## As4 Cd1 Ga1 In1 Sn1 [I-4, no. 82]
PET-MAD-S 1.6 (machine-learned potential) results
modulus of rigidity (Hill average): 26.58 GPa
Young's modulus (Voigt–Reuss–Hill average): 68.80 GPa
ω_max(Γ) of the simulation cell: 234.5 cm-1
ΔH_mix relative to CdIn2SnAs4 (I-42m) and CdGa2SnAs4 (I-42m): -2.677 meV/atom
polycrystalline Poisson's ratio ν (Hill average): 0.294
isotropic aggregate V_P: 4.064 km s⁻¹

## Ag2 La1 P2 Sr1 [P-3m1, no. 164]
PET-OMAD-S (machine-learned potential) results
modulus of rigidity (Hill average): 40.59 GPa
Young's modulus (Voigt–Reuss–Hill average): 101.6 GPa
elastic constant C11: 148.2 GPa
elastic constant C12: 53.52 GPa
elastic constant C13: 39.02 GPa
elastic constant C33: 83.15 GPa

## Au1 Ga3 Mg3 Pt2 [P-62m, no. 189]
PET-MAD-S 1.6 (machine-learned potential) results
remark: doubtful: it relaxed to a cell whose proportions differ from the given one's by over 8%
modulus of rigidity (Hill average): 21.69 GPa
Young's modulus (Voigt–Reuss–Hill average): 60.22 GPa
elastic constant C11: 108.3 GPa
elastic constant C12: 82.64 GPa
elastic constant C13: 78.42 GPa
elastic constant C33: 112.7 GPa

## ordered InI0.5Br0.5 [C2/m, no. 12]
GGA-PBEsol results
modulus of rigidity (Hill average): 6.61 GPa
Young's modulus (Voigt–Reuss–Hill average): 17.48 GPa
polycrystalline Poisson's ratio ν (Hill average): 0.322
isotropic aggregate V_P: 2.295 km s⁻¹
transverse elastic wave velocity in the polycrystal: 1.177 km s⁻¹
θ_D from elastic constants: 116.8 K

## As1 I3 Zn3 [Pm, no. 6]
PET-OMAD-S (machine-learned potential) results
modulus of rigidity (Hill average): 14.88 GPa
Young's modulus (Voigt–Reuss–Hill average): 37.50 GPa
polycrystalline Poisson's ratio ν (Hill average): 0.260
isotropic aggregate V_P: 2.992 km s⁻¹
transverse elastic wave velocity in the polycrystal: 1.703 km s⁻¹
θ_D from elastic constants: 181.1 K

## N2 Nb2 Ti1 V1 [Imm2, no. 44]
PET-OMAD-S (machine-learned potential) results
modulus of rigidity (Hill average): 90.34 GPa
Young's modulus (Voigt–Reuss–Hill average): 235.8 GPa
polycrystalline Poisson's ratio ν (Hill average): 0.305
isotropic aggregate V_P: 6.805 km s⁻¹
transverse elastic wave velocity in the polycrystal: 3.605 km s⁻¹
θ_D from elastic constants: 517.6 K

## Ba3 Br4 I4 Sr1 [Pm, no. 6]
PET-OMat-S (machine-learned potential) results
modulus of rigidity (Hill average): 10.49 GPa
Young's modulus (Voigt–Reuss–Hill average): 27.56 GPa
ω_max(Γ) of the simulation cell: 118.8 cm-1
ΔH_mix relative to BaIBr (Pnma) and SrIBr (Pnma): 3.172 meV/atom
polycrystalline Poisson's ratio ν (Hill average): 0.313
isotropic aggregate V_P: 2.819 km s⁻¹

## CdInAsTe [R3m]
GGA-PBEsol results
modulus of rigidity (Hill average): 18.86 GPa
Young's modulus (Voigt–Reuss–Hill average): 49.93 GPa
elastic constant C11: 75.57 GPa
elastic constant C12: 33.38 GPa
elastic constant C13: 30.48 GPa
elastic constant C33: 85.63 GPa

## antiperovskite Ni3InC
SevenNet-l3i5 (machine-learned potential) results
modulus of rigidity (Hill average): 50.88 GPa
Young's modulus (Voigt–Reuss–Hill average): 140.1 GPa
elastic constant C11: 317.4 GPa
elastic constant C12: 126.5 GPa
elastic constant C44: 32.47 GPa
polycrystalline Poisson's ratio ν (Hill average): 0.377

## ordered Sn0.1Si0.7Ge0.2 [Cm, no. 8]
PET-OMAD-S (machine-learned potential) results
modulus of rigidity (Hill average): 42.29 GPa
Young's modulus (Voigt–Reuss–Hill average): 107.1 GPa
ω_max(Γ) of the simulation cell: 477.7 cm-1
ΔH_mix relative to SnGe9 (Imm2) and SnSi9 (Imm2): 8.751 meV/atom
polycrystalline Poisson's ratio ν (Hill average): 0.266
Vickers hardness (empirical model): 6.386 GPa

## La1 Mn3 Ti2 [P4/mmm, no. 123]
MACE-MPA-0 (machine-learned potential) results
modulus of rigidity (Hill average): 43.38 GPa
Young's modulus (Voigt–Reuss–Hill average): 108.0 GPa
elastic constant C11: 146.5 GPa
elastic constant C12: 21.01 GPa
elastic constant C13: 48.30 GPa
elastic constant C33: 106.3 GPa

## As1 H1 Mg1 Ra1 [P3m1, no. 156]
PET-MAD-S 1.6 (machine-learned potential) results
modulus of rigidity (Hill average): 19.83 GPa
Young's modulus (Voigt–Reuss–Hill average): 51.04 GPa
elastic constant C11: 80.37 GPa
elastic constant C12: 33.98 GPa
elastic constant C13: 27.28 GPa
elastic constant C33: 43.15 GPa

## Al4 As2 Ge1 Se1 [I-42m, no. 121]
MACE-MPA-0+D3(BJ) (machine-learned potential) results
modulus of rigidity (Hill average): 31.22 GPa
Young's modulus (Voigt–Reuss–Hill average): 83.01 GPa
elastic constant C11: 112.4 GPa
elastic constant C12: 70.49 GPa
elastic constant C13: 65.76 GPa
elastic constant C33: 103.5 GPa

## Rb3WO3F3 [R3]
CHGNet 0.3.0+D3(BJ) (machine-learned potential) results
modulus of rigidity (Hill average): 10.98 GPa
Young's modulus (Voigt–Reuss–Hill average): 29.56 GPa
elastic constant C11: 51.15 GPa
elastic constant C12: 29.61 GPa
elastic constant C13: 24.12 GPa
elastic constant C33: 36.88 GPa

## In1 K2 S4 Sc1 [P-3m1, no. 164]
PET-MAD-S 1.6 (machine-learned potential) results
modulus of rigidity (Hill average): 31.55 GPa
Young's modulus (Voigt–Reuss–Hill average): 78.41 GPa
elastic constant C11: 99.19 GPa
elastic constant C12: 34.43 GPa
elastic constant C13: 24.54 GPa
elastic constant C33: 92.79 GPa

## FrRbK2OI2 [I4mm]
PET-MAD-S 1.6 (machine-learned potential) results
modulus of rigidity (Hill average): 6.44 GPa
Young's modulus (Voigt–Reuss–Hill average): 16.21 GPa
elastic constant C11: 22.63 GPa
elastic constant C12: 10.87 GPa
elastic constant C13: 4.98 GPa
elastic constant C33: 16.79 GPa

## Au1 Mg2 Nb1 Pd2 [I4/mmm, no. 139]
PET-OMat-S (machine-learned potential) results
modulus of rigidity (Hill average): 49.58 GPa
Young's modulus (Voigt–Reuss–Hill average): 129.6 GPa
ω_max(Γ) of the simulation cell: 320.5 cm-1
ΔH_mix relative to Mg2NbPd3 (P4/mmm) and Mg2NbAu3 (P4/mmm): -4.952 meV/atom
polycrystalline Poisson's ratio ν (Hill average): 0.307
isotropic aggregate V_P: 4.406 km s⁻¹

## In3 Ru2 Ta3 [P-62m, no. 189]
PET-MAD-S 1.6 (machine-learned potential) results
modulus of rigidity (Hill average): 60.89 GPa
Young's modulus (Voigt–Reuss–Hill average): 161.7 GPa
elastic constant C11: 241.0 GPa
elastic constant C12: 135.1 GPa
elastic constant C13: 98.38 GPa
elastic constant C33: 261.6 GPa

## Ga1 Nb5 [P2/m, no. 10]
MACE-MPA-0 (machine-learned potential) results
modulus of rigidity (Hill average): 45.17 GPa
Young's modulus (Voigt–Reuss–Hill average): 124.9 GPa
polycrystalline Poisson's ratio ν (Hill average): 0.383
isotropic aggregate V_P: 5.322 km s⁻¹
transverse elastic wave velocity in the polycrystal: 2.320 km s⁻¹
θ_D from elastic constants: 299.8 K

## In2Al4N3P3 [Cm]
PET-MAD-S 1.6 (machine-learned potential) results
modulus of rigidity (Hill average): 57.32 GPa
Young's modulus (Voigt–Reuss–Hill average): 147.1 GPa
ω_max(Γ) of the simulation cell: 725.7 cm-1
polycrystalline Poisson's ratio ν (Hill average): 0.283
Vickers hardness (empirical model): 8.655 GPa
isotropic aggregate V_P: 6.919 km s⁻¹

## Ti2CSi [Pmn21]
PET-OMat-S (machine-learned potential) results
modulus of rigidity (Hill average): 90.17 GPa
Young's modulus (Voigt–Reuss–Hill average): 227.6 GPa
polycrystalline Poisson's ratio ν (Hill average): 0.262
isotropic aggregate V_P: 7.804 km s⁻¹
transverse elastic wave velocity in the polycrystal: 4.431 km s⁻¹
θ_D from elastic constants: 635.8 K

## Ca1 F6 Mg1 Rb2 [Fm-3m, no. 225]
LDA results
modulus of rigidity (Hill average): 41.17 GPa
Young's modulus (Voigt–Reuss–Hill average): 104.6 GPa
elastic constant C11: 152.3 GPa
elastic constant C12: 37.83 GPa
elastic constant C44: 32.95 GPa

## Au1 K1 P1 Rb1 [P21/m, no. 11]
PET-OMat-S (machine-learned potential) results
modulus of rigidity (Hill average): 6.17 GPa
Young's modulus (Voigt–Reuss–Hill average): 16.77 GPa
polycrystalline Poisson's ratio ν (Hill average): 0.359
isotropic aggregate V_P: 2.450 km s⁻¹
transverse elastic wave velocity in the polycrystal: 1.148 km s⁻¹
θ_D from elastic constants: 122.1 K

## Hg3ZnSe3Te [R3m]
Stillinger-Weber (force field) results
modulus of rigidity (Hill average): 20.28 GPa
Young's modulus (Voigt–Reuss–Hill average): 54.06 GPa
elastic constant C11: 82.59 GPa
elastic constant C12: 40.71 GPa
elastic constant C13: 37.70 GPa
elastic constant C33: 87.37 GPa